transition-state theory on ωB97M-V//r2SCAN+rVV10 predicts that the reaction O-H* + Ru(EtCp)2 → O-Ru(EtCp)* + EtCpH (Ru(EtCp)2 = bis(ethylcyclopentadienyl)ruthenium) at a full inhibitor layer of CF3COOH (bound by CF3COOH + OH* → C2O2F3* + H2O; 3.4 per nm²), less one molecule per cell, on amorphous SiO2 with 4.1 OH per nm² (1.45 nm² cell, gas at 10 Pa) (remark: not checked against measurements; an unconfirmed saddle; one patch of a glass that a learned potential made; the separated products may be too high; the slab has a lower form; with estimated vibrations) has a log10 of the net rate per site in s⁻¹, ignoring competing reactions (150 °C) of -27.1, a log10 of the net rate per site in s⁻¹, ignoring competing reactions (250 °C) of -22.6 and a log10 of the net rate per site in s⁻¹, ignoring competing reactions (350 °C) of -19.5.